free-standing HfO2 slab (parent phase: tetragonal P42/nmc, orientation: (001), cation layers: 2), hkl in the 3.6 × 3.6 × 5.2 Å cell setting, 2 H2O/25 Å² adsorbed on each face by HSE06 on r²SCAN+rVV10 geometries (remark: this method missed its lab check; it may have no barrier to the lower form; sensitive to the arrangement of H; only metastable; the k-mesh can miss a band edge) → IP (bulk VBM, higher-vacuum-level side) 6.59 eV, ionisation energy I from bulk Ev at the face with lower E_vac 6.08 eV
clean Pt(111), reaction Br* + H* → HBr (ligand's removal by adsorbed hydrogen; following HBr → Br* + H*), periodic surface cell, 1.07 nm² by rev-vdW-DF2//r²SCAN+rVV10 (remark: not checked against measurements; its electronic state is in doubt) → ΔE_rxn (separated products) 1.43 eV
a-GaZnO (Ga:Zn = 2:1), 48 Ga atoms, defect-free, melt-quenched sample 7 by r2SCAN (remark: not checked against measurements; a learned potential made the glass) → SD over atoms of the Ga 1s chemical shift (initial state) 0.30 eV, minimum initial-state Ga 1s binding energy shift relative to the mean -0.51 eV, highest initial-state Ga 1s binding energy minus the mean for the same atoms 0.69 eV
bulk solid phase of ZrO2 (P21/c), etch reaction ZrO2(s) + 4 CF3COOH(g) → Zr(CF3COO)4(g) + 2 H2O(g) by r²SCAN+rVV10 → overall reaction energy, normalized per atom removed 0.60 eV
AlN(0001), with three F for every four top Al atoms, Cl atom (bonded to Mo; one of 2 alike) of intact adsorbed MoO2Cl2, coverage 1.00 per nm² by r²SCAN ΔSCF on r²SCAN+rVV10 geometries (remark: not checked against measurements; the slab has an unscreened polarization field; a bond of the surface opens) → initial-state term of ΔEB(Cl 2p3/2) relative to Cl attached to Mo in MoO2Cl2 gas 0.85 eV
cleavage of the Ge–O bond by H2O2 (O–O bond retained) in water for the GeH(SiH3)2-OH cluster model of SiGe, direct reaction in 1 M etchant without forming an adduct, 3 extra explicit solvent waters by r²SCAN-D4/SMD//B3LYP-D4 (remark: this method missed its lab check) → effective activation Gibbs energy at 25 °C (maximum rise above the lowest preceding minimum, reactants included) 67.2 kJ/mol, log10 of the per-bond transition state theory rate in s⁻¹ at 25 °C in 1 M etchant 1.0
CdTe (cadmium(II) telluride), P_Te-V_Cd complex, charge -2, C3v symmetry, local vibrational mode: the 2nd highest of 2 by r2SCAN (remark: may lie within the host's longitudinal optical band) → harmonic vibrational wavenumber 164 1/cm, ω_harm (64-site cell, 1 k-point) 164 1/cm
polar orthorhombic (Pca21) ZrO2 with Al on 6.25% of the cation sites and Cl on 3.12% of the anion sites, stress-free, one quasi-random Zr30Al2O62Cl2 cell by HSE06 (remark: not checked against measurements) → mean high-frequency relative permittivity 4.59
an intermediate of the gas-phase ligand exchange WOF4 + TiCl4 → WOClF3 + TiCl3F, singlet, with both the old and the new bonds by ωB97X-D3(BJ) → titanium–fluorine distance for the bond that the reaction forms 2.23 Å, Ti–F Mayer BO (bond made in the reaction) 0.23
alpha-cristobalite SiO2 (101) surface carrying 4.9 × 10¹⁴ single silanols/cm², band of the bend of OH bonded to Si (the lower in wavenumber of 2 such; one mode per cell) at the reacting site after the step O-H* + SiMe2(NMe2)2 → O-SiMe2(NMe2)* + HNMe2, supercell cross-section 1.6 nm² by PBEsol (remark: such values missed their lab check in r2SCAN+rVV10; the product may have lower forms) → ω_harm 1070 1/cm
bare (-111) surface of monoclinic ZrO2, C atom (bonded to O and W; one of 5 alike) of intact adsorbed W(CO)6, surface concentration Γ = 0.75 nm⁻² by r²SCAN on r²SCAN+rVV10 geometries → ground-state q_Bader(C) 0.73 e, final-state partial charge on C from Bader analysis, including the charge of the core hole 0.14 e, adsorbate's uptake of Bader electrons in response to core ionisation (overstates the charge transfer) 0.17, full span of initial-state C 1s XPS shifts within the set of like atoms (highest − lowest) 0.48 eV
the aqueous cleavage of the Si-N bond of Si(NH2)2(OH)-NHSiH3 (a cluster model of silicon nitride) by acid hydrolysis with H3O⁺, 1 further explicit water, etchant at 1 mol/L, associative path by ωB97M-V/SMD//B3LYP-D4 (remark: this method missed its lab check; with so few waters the separated reactants lie too high, so the etchant seems too reactive) → relative electronic energy of the pre-reactive complex (separated reactants set to zero) -101.2 kJ/mol, electronic energy of transition state 1 (silicon–oxygen bond formation) referenced to the infinitely separated reactants -86.8 kJ/mol, electronic energy ΔE of the first intermediate (an adduct) with the separated reactants as zero -102.6 kJ/mol, electronic energy change from the isolated reactants to transition state 2 (2 transfers of hydrogen) -69.0 kJ/mol, Eel(INT2, adduct) − Eel(separated reactants) -168.4 kJ/mol, third transition-state electronic energy for 2 hydrogen transfers, referenced to infinitely separated reactants -70.5 kJ/mol